First-principles data

compound & system & method & remark & O K-edge absorption onset at a cross section of 0.25 Mb [eV] & absorption-weighted mean photon energy ⟨E⟩ at the O K edge from 528 to 548 eV [eV] & position of the 1st of 3 absorption peaks at the O K edge [eV] & energy of the 2nd of 3 maxima in the oxygen K-edge X-ray absorption spectrum [eV] & O K-edge photoabsorption peak location (no. 3 of 3) [eV] \\
\hline
InGaZnO$_4$ in a low-density amorphous state at 5.24 g/cm³ & O atom (neighbours Ga at 1.94 Å (which has 5 O), Zn at 1.97 Å (4 O), Zn at 2.09 Å (4 O), In at 2.16 Å (5 O)), no defects, quench #1, broadening = 1 eV, energy calibrated to expt. ZnO peak & LAK with a full core hole on r2SCAN geometries & such values missed their lab check; a learned potential made the glass & 531.78 & 538.80 & 534.0 & 537.1 & 541.5 \\